1. CO2 (space group P42/mnm): HSE06+D3 (remark: doubtful) mh* (harmonic average over directions) 3.481 mₑ
2. Al2B2P3As (space group P3m1): HSE06 (remark: doubtful: it includes the strain energy of another functional's geometry) heat of formation -0.23 eV/atom
3. RbPbGeO3F (space group P-6m2): HSE06 cell volume per atom 20.5 A^3/atom
4. MgNbFe2 (space group Fm-3m): HISS total magnetic moment per atom 1.25 μB per atom